Compound	Space group	Theory	Result
hexagonal titanium copper silicide (Ti3Cu4Si2)	P-62m	DFT-r2SCAN	main component Vzz of the EFG tensor at Ti -1.70 ×10²¹ V/m²; EFG asymmetry parameter η at the Ti site 0.05; modulus of the titanium nuclear quadrupole coupling e²Qq/h 10.2 MHz; highest nuclear quadrupole resonance frequency of titanium 2.18 MHz; main component Vzz of the EFG tensor at Si -1.19 ×10²¹ V/m²; EFG asymmetry parameter η at the Si site 0.00
Cu2Si	I41/amd	DFT-r2SCAN	density of states at the Fermi energy 0.25 per eV per atom
orthorhombic intermetallic YCoSn2	Cmcm	DFT-r2SCAN	unsigned on-site spin magnetic moment (Co, w/ SOC) 0.91 μ_B
alpha-phosphorus(V) nitride	C2/c	DFT-r2SCAN	hole effective mass at 16° from the a axis 0.73 m₀; b-axis hole mass mh,b 1.1 m₀; hole effective mass at 16° from the normal to the ab plane 1.7 m₀
tetragonal intermetallic YNi2Sn3	I4/mmm	DFT-r2SCAN	density of states at the Fermi level with spin-orbit coupling 0.47 per eV per atom
Cd4Be3Si3O12Se	P-43n	DFT-r2SCAN	avg. Bader vol. (Cd) 17.8 Å3; avg. Bader vol. (Be) 1.4 Å3; avg. Bader vol. (Si) 2.8 Å3; avg. Bader vol. (O) 15.8 Å3; avg. Bader vol. (Se) 35.8 Å3
Ca2Ag4F9	C2/c	DFT-r2SCAN	avg. Bader vol. (Ag) 18.7 Å3; avg. Bader vol. (Ca) 11.6 Å3; avg. Bader vol. (F) 13.6 Å3
Hf2Ni3Zn2	R-3m	DFT-r2SCAN	wavelength of the reflectance dip 390 nm; reflectivity at the dip 41 %
orthorhombic intermetallic Mg3NiIn	Pmma	DFT-r2SCAN	absorption cross section per unit volume of a small sphere in water from 400 to 700 nm 11 μm²/μm³; absorption cross section per unit volume of a small sphere in water from 700 to 1350 nm 3.3 μm²/μm³
tetragonal zirconium nickel germanide (Zr4NiGe)	I422	DFT-r2SCAN	C11 175 GPa; C12 103 GPa; C13 104 GPa; C33 135 GPa; C44 56.6 GPa; C66 18.4 GPa
tetragonal lanthanum gold tin germanide (La2Au3SnGe4)	P-4m2	DFT-r2SCAN	hyperbolic window width 0.00 eV; interband ε2 averaged over 800–2500 nm 40
tetragonal intermetallic Ba2NiGa7	P-4m2	DFT-r2SCAN	orbital-resolved DOS at EF for Ba 5d (eV⁻¹ per Ba atom) 0.52; orbital-resolved DOS at EF for Ni 3d (eV⁻¹ per Ni atom) 0.91; orbital-resolved DOS at EF for Ga 4s (eV⁻¹ per Ga atom) 0.048; orbital-resolved DOS at EF for Ga 4p (eV⁻¹ per Ga atom) 0.34
Ba2CuTeO6	I4/mmm	DFT-r2SCAN	site-averaged Cu spin moment (incl. induced contributions) 0.92 μ_B
Sr2RhZn3Ga4	P-4m2	DFT-r2SCAN	calculated energy gap 0.00 eV
monoclinic potassium lanthanum neptunium telluride (K2LaNpTe4)	P2/m	r2SCAN+rVV10	average Bader charge of K 0.80 e; average Bader charge of La 1.75 e; average Bader charge of Np 1.69 e; average Bader charge of Te -1.26 e
orthorhombic intermetallic La2PtZn3	Pmm2	DFT-r2SCAN	absorption cross section per unit volume of a small sphere in water from 400 to 700 nm 28 μm²/μm³; absorption cross section per unit volume of a small sphere in water from 700 to 1350 nm 4.3 μm²/μm³
hexagonal intermetallic NbAu2	P6/mmm	DFT-r2SCAN	orbital-resolved DOS at EF for Nb 4d (eV⁻¹ per Nb atom) 0.64; orbital-resolved DOS at EF for Au 5d (eV⁻¹ per Au atom) 0.057
monoclinic C10H10Cl2Cr2N2O6	P21/c	DFT-HSE06	calculated Eg^dir 3.94 eV; calculated band gap with SOC 3.89 eV
triclinic C4H6Ag2Mo4N6O13	P-1	r2SCAN with spin–orbit coupling	spin-orbit-induced spin splitting in the valence band 0.00 meV; linear spin-splitting coefficient for holes 0.00 eV Å; magnitude of the conduction-band spin splitting 0.00 meV; conduction-band spin-splitting coefficient α 0.00 eV Å
CsPbSeF	R-3m	r2SCAN with spin–orbit coupling	spin-orbit-induced spin splitting in the valence band 0.00 meV; linear spin-splitting coefficient for holes 0.00 eV Å; magnitude of the conduction-band spin splitting 0.00 meV; conduction-band spin-splitting coefficient α 0.00 eV Å
monoclinic barium gold arsenide (Ba3Au2As4)	C2/m	r2SCAN+rVV10	C44 20.5 GPa; C55 27.5 GPa; C66 22.6 GPa; C15 -0.9 GPa; C25 -11.0 GPa; C35 -5.4 GPa
monoclinic lanthanum scandium hafnium phosphide (La2ScHfP4)	P2/m	DFT-r2SCAN	C44 79.2 GPa; C55 78.2 GPa; C66 59.9 GPa; C15 -22.7 GPa; C25 23.0 GPa; C35 -0.4 GPa
Sr2YWO6	C2/m	r2SCAN+U	effective hole mass along a direction tilted 3° from the c axis 3.9 m₀; b-axis hole mass mh,b 4.0 m₀; hole mass 3° off the bc-plane normal 36 m₀
K2NbO2F3	Pnma	DFT-r2SCAN	valence-band separation Ev1 − Ev2 0.00 eV